* Ba<sub>2</sub>Pt<sub>3</sub>CuSn<sub>4</sub> intermetallic (space group P-4m2), +3% uniaxial strain along [001]: r2SCAN-L DOS within ~0.2 eV of E<sub>F</sub> 0.525 states/eV per atom
* IrPt<sub>3</sub> intermetallic (space group Pm-3m): LDA (remark: doubtful) DOS within ~0.2 eV of E<sub>F</sub> 1.506 states/eV per atom, mean carrier speed at the Fermi energy 3.347 10⁵ m/s
* Ta<sub>3</sub>Co<sub>5</sub> intermetallic (space group Cmmm): TM DOS within ~0.2 eV of E<sub>F</sub> 0.928 states/eV per atom
* lead mercury telluride (Pb<sub>3</sub>HgTe<sub>4</sub>) (space group P4/mmm), at 8 GPa: LDA (remark: doubtful: the average over energy may be far from the value at the Fermi level itself, and can even change the other way) DOS within ~0.2 eV of E<sub>F</sub> 0.253 states/eV per atom
* calcium ruthenium copper silicide (CaRuCuSi<sub>2</sub>) (space group I-4m2), -1.5% biaxial strain in the (001) plane: WC+SOC DOS within ~0.2 eV of E<sub>F</sub> 0.545 states/eV per atom
* AgCuZn<sub>4</sub> intermetallic (space group C2/m): HSE06 DOS within ~0.2 eV of E<sub>F</sub> 0.170 states/eV per atom
* molybdenum nitride (Mo<sub>2</sub>N) (space group I4<sub>1</sub>/amd), +3.6% shear strain between [110] and [001]: LDA DOS within ~0.2 eV of E<sub>F</sub> 0.705 states/eV per atom
* cesium copper cobalt sulfide (CsCuCoS<sub>2</sub>) (space group I-4m2), +3% uniaxial strain along [001]: optB86b-vdW DOS within ~0.2 eV of E<sub>F</sub> 0.834 states/eV per atom, electron spin polarization in an energy window around E<sub>F</sub> -50.84 %, max. atomic spin moment m<sub>s</sub> 1.876 Bohr magnetons